Mo_n (n = 4) on an α-cristobalite SiO2(101) slab with 4.9 surface Si-H bonds per nm², lowest heaped or upright form by r²SCAN+rVV10 (remark: the heaped form may be barely stable, or a saddle) -> shortest Mo-Mo distance within the cluster 2.09 Å, shortest distance to a surface H atom 1.84 Å, net Bader charge on the cluster 0.63 e, net Hirshfeld spin moment on the cluster 0.0 μB, adhesion energy against the free cluster frozen in this shape (positive if bound) 2.04 eV
3-atom Mo nanocluster on a single-layer 1T-HfS2 nanosheet, lowest heaped or upright form by r²SCAN+rVV10 -> shortest Mo-Mo distance within the cluster 2.29 Å, shortest distance to a surface S atom 2.32 Å, net Bader charge on the cluster 1.32 e, net Hirshfeld spin moment on the cluster 0.3 μB, adhesion energy against the free cluster frozen in this shape (positive if bound) 5.51 eV
2-atom Mo nanocluster on a single-layer 1T-PtSe2 nanosheet, lowest heaped or upright form by r²SCAN+rVV10 -> shortest Mo-Mo distance within the cluster 2.04 Å, shortest distance to a surface Se atom 2.66 Å, net Bader charge on the cluster 0.69 e, net Hirshfeld spin moment on the cluster 1.4 μB, adhesion energy against the free cluster frozen in this shape (positive if bound) 1.74 eV
clean ZrN(100) surface with an adsorbed Mo_3 cluster, lowest flat-lying form by r²SCAN+rVV10 -> shortest Mo-Mo distance within the cluster 2.37 Å, shortest distance to a surface N atom 2.04 Å, net Bader charge on the cluster -0.51 e, net Hirshfeld spin moment on the cluster 1.1 μB, adhesion energy against the free cluster frozen in this shape (positive if bound) 7.15 eV
a 2-atom Mo cluster on bare RuO2(110), lowest heaped or upright form by PBEsol (remark: the slab's magnetism may be an artefact) -> shortest Mo-Mo distance within the cluster 2.08 Å, shortest distance to a surface O atom 1.94 Å, net Bader charge on the cluster 1.20 e, net Hirshfeld spin moment on the cluster 2.5 μB, adhesion energy against the free cluster frozen in this shape (positive if bound) 3.56 eV
3-atom Mo cluster on the TiN(111) surface terminated with a monolayer of F substituting for the next N layer, lowest heaped or upright form by r²SCAN+rVV10 (remark: an idealized termination) -> shortest Mo-Mo distance within the cluster 2.15 Å, shortest distance to a surface F atom 2.25 Å, net Bader charge on the cluster 0.92 e, net Hirshfeld spin moment on the cluster 1.0 μB, adhesion energy against the free cluster frozen in this shape (positive if bound) 1.38 eV
cluster of 4 Mo atoms on Cu(111), lowest flat-lying form by r²SCAN+rVV10 -> shortest Mo-Mo distance within the cluster 2.31 Å, shortest distance to a surface Cu atom 2.57 Å, net Bader charge on the cluster 0.89 e, net Hirshfeld spin moment on the cluster 0.2 μB, adhesion energy against the free cluster frozen in this shape (positive if bound) 8.41 eV
Mo_3 on 2D hexagonal BN (monolayer), lowest flat-lying form by r²SCAN+rVV10 -> shortest Mo-Mo distance within the cluster 2.21 Å, shortest distance to a surface N atom 2.27 Å, net Bader charge on the cluster 0.63 e, net Hirshfeld spin moment on the cluster 1.8 μB, adhesion energy against the free cluster frozen in this shape (positive if bound) 1.74 eV